{"formula": "Ge4Se3S", "sg": "P-1", "case": "W on Ge's site, an ordered alloy, on the 2i site with 1 S + 2 Se neighbours at a mean 2.53 Å", "xc": "HSE06", "nearest-neighbor W-S distance (charge state +1) [angstrom]": 2.43, "magnitude of the W displacement from its lattice site for defect charge +1 [angstrom]": 0.80, "nearest-neighbor W-S distance (charge state 0) [angstrom]": 2.45, "magnitude of the W displacement from its lattice site for defect charge 0 [angstrom]": 0.86, "nearest-neighbor W-S distance (charge state -1) [angstrom]": 2.45, "magnitude of the W displacement from its lattice site for defect charge -1 [angstrom]": 0.89}
{"formula": "Ge4SeS3", "sg": "P-1", "case": "W on Ge's site, an ordered alloy, on the 2i site with 3 S neighbours at a mean 2.44 Å", "xc": "HSE06", "nearest-neighbor W-S distance (charge state -2) [angstrom]": 2.42, "magnitude of the W displacement from its lattice site for defect charge -2 [angstrom]": 0.85}